Zr8Sn4CN3 (#164)
functional: r²SCAN
shortest Zr–N distance: 2.29 Å
shortest Zr–C distance: 2.30 Å
shortest Zr–Sn distance: 3.08 Å

Sr4Pd4O11 (#1)
functional: r²SCAN
shortest Pd–O distance: 2.00 Å
shortest Sr–O distance: 2.42 Å

Rb2Y2USe6 (#12)
functional: r2SCAN+rVV10
shortest U–Se distance: 2.84 Å
shortest Y–Se distance: 2.87 Å
shortest Rb–Se distance: 3.43 Å

Nb9Pt4Ge (#140)
functional: r²SCAN
first-neighbor distance r(Ge–Ge): 2.61 Å
first-neighbor distance r(Nb–Nb): 2.61 Å
first-neighbor distance r(Pt–Pt): 2.61 Å

SrCaPd2 (#38)
functional: r²SCAN
first-neighbor distance r(Pd–Pd): 2.75 Å
shortest Ca–Pd distance: 3.06 Å
shortest Sr–Pd distance: 3.11 Å

C30H20Co2N6O8 (P-1)
functional: r2SCAN+rVV10
shortest C–H distance: 1.08 Å
shortest C–O distance: 1.25 Å
shortest C–N distance: 1.33 Å
shortest Co–O distance: 2.03 Å

NiZn8Ga2 (#12)
functional: r²SCAN
shortest Ni–Zn distance: 2.40 Å
first-neighbor distance r(Zn–Zn): 2.44 Å
shortest Zn–Ga distance: 2.60 Å

Cs2Pa2NpSe6 (C2/m)
functional: r2SCAN+rVV10
shortest Pa–Se distance: 2.90 Å
shortest Np–Se distance: 2.95 Å
shortest Cs–Se distance: 3.60 Å